Q: What does DFT (r2SCAN) give for trigonal Ni$_{10}$Ga$_6$B (space group #162)?
A: The formation energy is -0.31 eV atom⁻¹.

Task: estimate the r2SCAN+rVV10 result for C16H12Br2N2 (space group Cc).
Answer: formation energy 0.02 eV atom⁻¹

Q: What does DFT (r2SCAN) give for orthorhombic WB$_2$ (space group #59)?
A: The formation energy is -0.35 eV atom⁻¹.

Q: What does DFT (r2SCAN) give for KGaSi (space group P-6m2)?
A: The formation energy is -0.19 eV atom⁻¹.

Q: What does r2SCAN+U give for monoclinic Li$_4$MnV$_3$(PO$_4$)$_4$ (space group #6)?
A: The formation energy is -2.54 eV atom⁻¹.

Task: estimate the DFT (r2SCAN) result for YPd6As4 (space group P-6m2).
Answer: formation energy -0.59 eV atom⁻¹

Task: estimate the r2SCAN+U+rVV10 result for monoclinic CsCdVBr$_6$ (space group #5).
Answer: formation energy -1.25 eV atom⁻¹

Q: What does DFT (r2SCAN) give for tetragonal CaY$_2$Mg (space group #99)?
A: The formation energy is 0.00 eV atom⁻¹.

Task: estimate the r2SCAN+rVV10 result for Mg3MnSe4 (space group Pmn21).
Answer: formation energy -1.31 eV atom⁻¹

Task: estimate the r2SCAN+U result for triclinic CaMn$_2$(P$_2$O$_7$)$_2$ (space group #1).
Answer: formation energy -2.46 eV atom⁻¹

Task: estimate the DFT (r2SCAN) result for orthorhombic BaPdIn$_4$ (space group #51).
Answer: formation energy -0.54 eV atom⁻¹

Q: What does DFT (r2SCAN) give for monoclinic Ga$_7$Al$_5$ (space group #12)?
A: The formation energy is 0.11 eV atom⁻¹.

Task: estimate the DFT (r2SCAN) result for rhombohedral Sc$_3$Ni$_8$Au (space group #160).
Answer: formation energy -0.46 eV atom⁻¹

Task: estimate the r2SCAN+rVV10 result for monoclinic LiTl$_2$AcCl$_6$ (space group #14).
Answer: formation energy -2.02 eV atom⁻¹

Task: estimate the DFT (r2SCAN) result for tetragonal Ti$_2$Au$_6$Al (space group #136).
Answer: formation energy -0.39 eV atom⁻¹

Q: What does DFT (r2SCAN) give for NiPd2Cu (space group P4/mmm)?
A: The formation energy is -0.03 eV atom⁻¹.

Q: What does DFT (r2SCAN) give for tetragonal Sc$_4$Pt$_5$Zn (space group #123)?
A: The formation energy is -1.19 eV atom⁻¹.

Q: What does DFT (r2SCAN) give for monoclinic RbYP$_4$O$_{12}$ (space group #14)?
A: The formation energy is -2.67 eV atom⁻¹.

Task: estimate the DFT (r2SCAN) result for monoclinic Y$_4$GeAsS$_2$ (space group #10).
Answer: formation energy -1.90 eV atom⁻¹

Task: estimate the DFT (r2SCAN) result for orthorhombic La$_6$InGa$_5$ (space group #71).
Answer: formation energy -0.62 eV atom⁻¹

Task: estimate the DFT (r2SCAN) result for Sc3HfAs4 (space group Cmmm).
Answer: formation energy -1.50 eV atom⁻¹

Q: What does DFT (r2SCAN) give for monoclinic Ni$_3$Pt$_2$ (space group #11)?
A: The formation energy is -0.02 eV atom⁻¹.

Task: estimate the r2SCAN+U result for orthorhombic LiAgUBr$_6$ (space group #34).
Answer: formation energy -1.38 eV atom⁻¹

Q: What does DFT (r2SCAN) give for monoclinic TcAl$_4$ (space group #8)?
A: The formation energy is -0.40 eV atom⁻¹.